Computed values

formula	symmetry	theory	remark	result	measured
CrF2	Pbcn, #60	r2SCAN+U+rVV10	-	max. atomic moment 3.11 μ_B; magnetization 1.25 T; min(E_non-FM) − EFM 3 meV per magnetic atom	CrF2 (P21/c): ordered moment 3.96 μB (for Cr, 4.2 K)
CrVICl3	C2/c	r2SCAN+U+rVV10	-	max. atomic moment 3.40 μ_B; magnetization 0.00 T; min(E_non-FM) − EFM -39 meV per magnetic atom	-
CoSnF8	P-1	r2SCAN+U	-	max. atomic moment 2.28 μ_B; magnetization 0.00 T; min(E_non-FM) − EFM -1 meV per magnetic atom	-
CsAg2ZrF8	P-1, #2	DFT-r2SCAN	the magnetic order is undecided	max. atomic moment 0.35 μ_B; magnetization 0.06 T; spin polarization ratio at the Fermi energy (absolute value) 100 %; min(E_non-FM) − EFM 0.0 meV per magnetic atom	-